First-principles data

harmonic transition-state theory on RPBE//rev-vdW-DF2 predicts that the reaction Ti(N(CH3)2)2(NH2)Cl* → Ti(N(CH3)2)2(NH2)* + Cl* on N/Ti-terminated TiN(100) (remark: a lower minimum than the products' lies just after the saddle) has a log10 of the reverse rate constant in s⁻¹ at 300 °C, per site at unit coverages of 13.1.
optB86b-vdW predicts that a 4-layer stack of InSe in AbbA CaaC AbbA BccB stacking (stacking listed bottom to top, anions in uppercase) (remark: not checked against measurements) has a van der Waals gap between the facing atomic planes of layers 1 and 2 from the bottom of 3.013 Å, a van der Waals gap between the facing atomic planes of layers 2 and 3 from the bottom of 3.008 Å and a van der Waals gap between the facing atomic planes of layers 3 and 4 from the bottom of 3.012 Å.
RPBE//rev-vdW-DF2 gives the reaction Ta(CH3)* → Ta* + CH3* on N-terminated ε-TaN(10-11) (remark: this method puts whole depositions too far uphill) a surface reaction energy ΔE, each adsorbate in its own cell of 0.63 eV.
DD-PBE0 on r²SCAN+rVV10 geometries predicts that rutile TiO2 with 1 Ti replaced by Al and 1 interstitial hydrogen in a supercell of 8 formula units (lowest-energy arrangement considered, 0% biaxial epitaxial strain, (001) film, SG P1) (remark: not checked against measurements) has a theoretical bandgap of 3.49 eV.